* tetragonal Ga2AlP2As [I-4m2]: DFT (LDA) energy of formation -0.46 eV/atom
* orthorhombic ordered Si0.5Ge0.25Sn0.25 [Fmm2]: PET-OMat-S (machine-learned potential) energy of formation 0.17 eV/atom
* trigonal ordered Sc0.5In0.5N [P3m1]: DFT-PBE energy of formation -0.76 eV/atom
* tetragonal BeHgS2 [P-4m2]: PET-MAD-S 1.6 (machine-learned potential) energy of formation -0.67 eV/atom